First-principles data

compound & symmetry & system & functional & remark & result \\
\hline
zirconium nitride & Fm-3m & Os diffusion by exchange with a vacancy, on Zr's site, paired with a vacancy of Zr & PBEsol on r2SCAN geometries & not checked against measurements; a structure wasn't relaxed in its final electronic state; activation energies built on it missed their lab check & activation energy for migration in three dimensions 3.26 eV; energy of the highest solute–vacancy exchange transition state above the lowest-energy solute–vacancy pair 3.29 eV \\
Ba-doped polar orthorhombic ZrO₂ (Pca2₁) with Ba on 6.25% of cation sites and charge-compensating vacancies on 3.12% of O sites & - & clamped to the polar phase's (001) plane at -2% biaxial strain, in its own lowest orientation, one quasi-random Zr30Ba2O62 cell & r2SCAN & not checked against measurements & min(a_pc, b_pc, c_pc) 4.971 Å; intermediate pseudo-cubic cell parameter 5.224 Å; longest pseudocubic axis 5.351 Å \\
initially clean Pd(111) after adsorption of 3.8 F atoms per nm² & - & reaction 1/2 F2(g) → F(surface), 0.79 nm² cell & RPBE//r2SCAN+rVV10 & r2SCAN+rVV10 missed its lab check; its electronic state is in doubt; r2SCAN+rVV10's magnetism here may be an artefact & integral reaction energy at this coverage, averaged from zero coverage -1.78 eV; ΔE_r averaged over the coverage interval starting at 1.3 nm⁻² and ending at this coverage -1.79 eV \\
MoCl5 adsorbed on Si0.5Ge0.5(100), with OH on each dimer's Si and H on its Ge, on alternate sides of the row & - & coverage 0.82 per nm², intact & r2SCAN+rVV10 & the gap nearly closes, so it's sensitive to the cell and method; one random arrangement of the alloy & nonlocal correlation contribution to the adsorption energy (dispersion) -0.50 eV; ΔZPE of adsorption 0.01 eV; maximum harmonic frequency of the adsorbate 419 cm⁻¹ \\
clean Si₀.₂₅Ge₀.₇₅(001) with the 2×1 reconstruction & - & band of the Si-H stretch of SiH bonded to two Ge and Si (one mode per cell) at the reacting site after the step PH3(g) → PH2* + H* (at the two atoms of one dimer (bare Si and bare Si)), 2.5 nm² cell & rev-vdW-DF2 & not checked against measurements; the product may have lower forms & infrared intensity I_⊥ (per cell, field perpendicular to the surface plane) 13 km/mol \\
bond scission in Ir(CH₂CHCH₂)(CO)₃* to give Ir(CO)₃* and CH₂CHCH₂* on Ir(111) with a pre-existing NH adlayer of density 5.6 nm⁻² & - & 1.61 nm² cell & optB88-vdW//rev-vdW-DF2 & the same calculation in rev-vdW-DF2 missed its lab check on clean surfaces' barriers; the layer has a lower arrangement that the search missed; the barrier may be far too high, as the path may not begin at the reactant's lowest pose; the layer rearranges into a higher form than its reference, and a lower one may exist; the search may have missed a lower arrangement of the layer; the barrier may be far too high, as the top wasn't joined to the reactant; no saddle, as the path falls straight to the products & peak energy of the proposed reaction pathway with respect to the gaseous reactant -1.73 eV \\
α-quartz SiO2 & P3221 & Al on Si's site next to Ga on Si's site, charge -1, spin 1/2, about C1 symmetry, nucleus: Si with 4 O at 1.58 to 1.62 Å, 3.4 Å from the atom with the most spin & HSE06 & - & net spin within the atom's Voronoi cell 0.000 electrons \\
amorphous In-Ga-O with In:Ga = 2:1 & - & O atom (bonded to 3 In and 1 Ga; 2.93 Å from the defect) at interstitial H (charge -1; as a hydroxyl; nearest metals In at 2.5 Å, In at 2.6 Å, In at 2.7 Å, Ga at 2.8 Å and Ga at 3.1 Å) & r2SCAN & not checked against measurements; a learned potential made the glass; metals trap two of the electrons, and in HSE06 such forms are almost never as stable as charge +1; includes a lasting rearrangement of the glass; without the cell's charged background, about 0.2 eV higher per unit of positive charge; with the core hole its sign may differ & initial-state O 1s core-level binding energy shift relative to the O average in the defect-free film 0.73 eV; initial-state O 1s core-level binding energy shift relative to the same atom in the defect-free structure -0.17 eV \\
gaseous SbF2Cl & - & name: chlorodifluoroantimony & binary-encounter-Bethe (BEB) theory on G0W0 levels//ωB97X-D3(BJ) & not checked against measurements & total cross section for ionization by electron impact at 100 eV 9.08 Å²; total cross section for ionization by electron impact at 200 eV 7.55 Å²; total cross section for ionization by electron impact at 500 eV 4.61 Å²; total cross section for ionization by electron impact at 1000 eV 2.84 Å² \\
gas-phase proton-transfer reaction NiCl₂ + PH₃ → Ni(PH₂)Cl + HCl & - & - & PW6B95-D3(BJ)//ωB97X-D3(BJ) & the same calculation in ωB97M-V missed its lab check on transition metals' reaction enthalpies & enthalpy of reaction at 298 K 85.5 kJ/mol \\
amorphous In-Ga-Zn oxide (In:Ga:Zn = 3:1:1) & - & In atom (bonded to 6 O; 3.11 Å from the defect) at interstitial H (charge -1; as a hydroxyl; nearest metals Ga at 2.5 Å, In at 2.6 Å, In at 2.6 Å, Ga at 2.6 Å and In at 3.1 Å) & r2SCAN & not checked against measurements; a learned potential made the glass; metals trap two of the electrons, and in HSE06 such forms are almost never as stable as charge +1; without the cell's charged background, about 0.2 eV higher per unit of positive charge; with the core hole its sign may differ & initial-state In 1s core-level binding energy shift relative to the In average in the defect-free film 0.14 eV; initial-state In 1s core-level binding energy shift relative to the same atom in the defect-free structure 0.34 eV \\
amorphous Ga-Zn-O with Ga:Zn = 2:1 & - & Ga atom (bonded to 4 O and 1 H; to 4 O without the defect; 1.69 Å from the defect) at interstitial H (charge -1; as H on metal; nearest metals Zn at 1.7 Å, Ga at 1.7 Å, Ga at 2.8 Å, Ga at 3.0 Å and Ga at 3.4 Å) & LAK on r2SCAN geometries & such values missed their lab check; a learned potential made the glass; usually not the lowest form at this charge & ⁷¹Ga quadrupolar coupling constant C_Q 14.5 MHz \\
In-Ga-Zn oxide (amorphous, 3:2:1 metal atomic ratio) & - & O atom (bonded to 1 In and 1 Ga; to 2 In and 1 Ga without the defect; 1.68 Å from the defect) at interstitial H (charge +1; as a hydroxyl; nearest metals In at 2.5 Å, Zn at 2.5 Å, Zn at 2.8 Å, In at 2.9 Å and In at 3.0 Å) & HSE06 on r2SCAN geometries & such values missed their lab check; a learned potential made the glass; the sign means little, as η is near 1 & ¹⁷O NMR quadrupolar coupling parameter C_Q -3.81 MHz \\
reaction Rh(acac)(cod)* → Rh(cyclo[CH2CH2CHCHCH2CHCHCH])(acac)* + H* on Rh(211) precovered with 11.2 B per nm² & - & 1.78 nm² cell, acac: acetylacetonate, cod: 1,5-cyclooctadiene & harmonic transition-state theory on optB88-vdW//rev-vdW-DF2 & the same calculation in rev-vdW-DF2 missed its lab check on clean surfaces' barriers; the barrier may be far too high, as the path may not begin at the reactant's lowest pose; may be too fast, as any rise to the separated fragments isn't counted & log10 of the reaction probability per gas-surface collision at 300 °C 0.0 \\
amorphous Ga-Zn-O with Ga:Zn = 5:1 & - & O atom (bonded to 2 Ga and 1 Zn; 3.41 Å from the defect) at an O vacancy (charge 0; the missing O was bonded to 2 Ga and 1 Zn; nearest metals Ga at 1.6 Å, Ga at 1.6 Å, Zn at 2.3 Å, Ga at 2.9 Å and Ga at 3.2 Å) & r2SCAN & not checked against measurements; a learned potential made the glass; with the core hole its sign may differ & initial-state O 1s core-level binding energy shift relative to the O average in the defect-free film 0.06 eV; initial-state O 1s core-level binding energy shift relative to the same atom in the defect-free structure 0.17 eV \\
interstitial O in amorphous Ga2O3 & - & - & r2SCAN & a learned potential made the glass; not checked against measurements, and a related check on crystals missed & standard deviation over sites of the Fermi level at which charge states 0 and -2 have equal formation energy 0.18 eV; intersite standard deviation of the height of the (0/-2) level above the top of the valence band 0.20 eV \\
alpha-gallium nitride & - & Sc atom occupying a Ga lattice site paired with an interstitial F atom, net spin 1 μB at charge 0 and 0 μB at charge -1 & HISS & one charge is never the lowest (negative U) & ΔQ (0/-1) 5.38 amu^½ Å; peak atomic displacement for the 0/-1 charge-state pair 0.60 Å \\
amorphous In-Ga-O with In:Ga = 1:5 & - & H atom (neighbours Ga at 1.61 Å (which has 4 O); nearest O at 2.71 and 2.81 Å) at an O vacancy holding one H (charge 0; as H on metal; the missing O was bonded to 1 In and 2 Ga; nearest metals Ga at 1.9 Å, In at 2.2 Å, Ga at 2.3 Å, Ga at 3.1 Å and Ga at 3.5 Å) & LAK on r2SCAN geometries & not checked against measurements; a learned potential made the glass; this form is never the stable one in HSE06 & ¹H isotropic hyperfine coupling constant 2.7 MHz; principal ¹H hyperfine coupling constant of least magnitude 1.8 MHz; intermediate-magnitude principal value of the ¹H hyperfine tensor 1.9 MHz; principal value of A(¹H) with the largest magnitude 4.3 MHz \\
4H-SiC & P63mc & Ti on Si's site next to interstitial F, 4H polytype, charge 0, spin 1/2, on the quasi-cubic site of Si, about Cs symmetry & PBEsol on HSE06 geometries & this charge is never the stable one & combined contribution of all carbon atoms to the net spin magnetisation 0.24 electrons; combined contribution of all fluorine atoms to the net spin magnetisation 0.01 electrons; combined contribution of all silicon atoms to the net spin magnetisation 0.29 electrons; combined contribution of all titanium atoms to the net spin magnetisation 0.46 electrons \\
amorphous In-Ga-O with In:Ga = 1:1 & - & O atom (bonded to 4 In; 3.01 Å from the defect) at an O vacancy holding two H (charge +2; as one H on metal and a hydroxyl; the missing O was bonded to 2 In and 1 Ga; nearest metals Ga at 1.8 Å, In at 2.3 Å, In at 2.9 Å, In at 3.7 Å and Ga at 3.7 Å) & HSE06 on r2SCAN geometries & such values missed their lab check; a learned potential made the glass & ¹⁷O NMR quadrupolar coupling parameter C_Q -2.18 MHz \\
ferroelectric orthorhombic hafnium oxide & - & In atom occupying a Hf lattice site, net spin 0 μB at charge -1 and 1 μB at charge -2 & DD-r2SCAN + one-dimensional multiphonon theory with HSE06 coupling & one charge is never the lowest (negative U); from an extrapolated curve; such values missed their lab check badly, and real capture can be far faster & electron-capture cross section of the -1 charge state at 300 K, direct multiphonon process 2.7e-18 cm² \\
Ta & Im-3m & interstitial O next to a vacancy of Ta & PBEsol & not checked against measurements & formation energy above that of the most favorable O site 2.15 eV \\
single gold adatom supported on monolayer SnS₂ in the 1T phase & - & - & transition-state theory on HSE06//r2SCAN+rVV10 with r2SCAN+rVV10's prefactor & the same calculation in r2SCAN+rVV10 missed its lab check on barriers; the program warned about an electronic state; may depend on the cell and k-mesh & k_hop per path along the easiest direction (T = 25 °C) 15000 s⁻¹; k_hop per path along the easiest direction (T = 100 °C) 820000 s⁻¹; k_hop per path along the easiest direction (T = 250 °C) 7.6e+07 s⁻¹; k_hop per path along the easiest direction (T = 400 °C) 9.4e+08 s⁻¹ \\
β-silicon nitride & - & Hg atom occupying a Si lattice site, charge 0, spin 1, about Cs symmetry, nucleus: Hg with 4 N at 2.04 to 2.16 Å, part of the defect, 2.16 Å from the atom with the most spin & HSE06 & the isotropic part lacks core polarization & ¹⁹⁹Hg isotropic hyperfine parameter a -521 MHz; anisotropic ¹⁹⁹Hg hyperfine constant b (A∥ = a + 2b) 46.5 MHz \\